DFT results

| Compound | Space group | System | Theory | Remark | Result |
|---|---|---|---|---|---|
| Mo3Al | Pm-3n | Sb migration by the vacancy mechanism, starting from Sb on Mo's site and a vacancy of Mo, whose lowest pair has Sb moved to Al's site | optB86b-vdW on r2SCAN geometries | not checked against measurements; an upper bound; activation energies built on it missed their lab check | barrier to long-range 3D migration 3.62 eV; energy of the highest solute–vacancy exchange transition state above the lowest-energy solute–vacancy pair 1.91 eV |
| amorphous Si3N4 with 4.3 NH2/nm² and 4.3 NH/nm² | - | band of the symmetric C-H stretch of CH3 bonded to Si (3 modes per cell) at the reacting site after the step N-H* + SiMe3(NMe2) → N-SiMe3* + HNMe2, lateral cell size 1.2 nm² | GGA-PBEsol | not checked against measurements; one small patch, and a learned potential made the glass; the product may have lower forms; rough, from few k-points | infrared intensity per cell, sum of the two in-plane polarizations 58 km/mol |
| clean TiN(100) | - | surface Ti atom (bonded to 5 N, and to I of the adsorbate; 0.1 Å below the adsorbate-free surface's top heavy atom; one of 3 alike) beside reacted SiI4 (split into I3Si (on Ti) and I (on Ti)), adsorbed at an areal density of 0.86/nm² | PBEsol ΔSCF on r2SCAN+rVV10 geometries | its lab check passed, but had no case like this; other products may be lower | titanium 2p3/2 core-electron binding energy shift (ΔCEBE) from the same level in the substrate 0.16 eV |
| HNMe2 adsorbed on bare monoclinic ZrO2(001) | - | not dissociated, surface concentration 0.93E14 cm-2 | r2SCAN+rVV10 | the surface is metastable, as it has a lower form | deformation energy of the substrate 0.26 eV; energy cost of distorting the adsorbate from its free geometry to its adsorbed geometry 0.03 eV; ΔE_int of the deformed adsorbate and slab -1.90 eV; change in nonlocal dispersion energy on adsorption -0.29 eV |
| amorphous gallium zinc oxide with an atomic Ga:Zn ratio of 1:5 | - | O atom (bonded to 4 Zn; 3.50 Å from the defect) at interstitial H (charge -1; as H on metal; nearest metals Zn at 1.7 Å, Zn at 1.7 Å, Zn at 2.2 Å, Zn at 2.8 Å and Zn at 3.4 Å) | r²SCAN | such values missed their lab check; a learned potential made the glass; usually not the lowest form at this charge | ¹⁷O quadrupolar coupling constant C_Q -1.51 MHz; electric-field-gradient (EFG) asymmetry η 0.76 |
| otherwise clean InN(10-10) | - | reaction C2H5* + H* → C2H6(g) (recombinative desorption) at two top atoms that face each other across a trough (In-C2H5 and N-H), 1.61 nm² cell | RPBE//r2SCAN+rVV10 | not checked against measurements | net reaction energy to the desorbed, separated products 0.64 eV; reaction energy to the adsorbed products, before desorption 0.82 eV; desorption energy of the gaseous product -0.18 eV |
| initially bare Ir(100), after adsorbing 0.9 I per nm² | - | 1.18 nm² cell | r2SCAN+rVV10 | - | initial mean Bader charge of surface Ir later bonded to 1 added I -0.06 e; avg. Bader partial charge, surface Ir carrying 1 added I, after modification -0.06 e; pre-modification average Ir–Ir back-bond distance (bonds that remain unbroken) at surface Ir sites that bind 1 added I 2.673 Å; mean bond distance from surface Ir carrying 1 added I to its back-bonded Ir neighbors, intact bonds, after modification 2.699 Å |
| zinc-blende GaAs | F-43m | Ni_i center, electrically neutral | r2SCAN + T-matrix | not checked against measurements | f_res,min from the phonon scattering phase shifts, sharp or broad resonance 1.7 THz |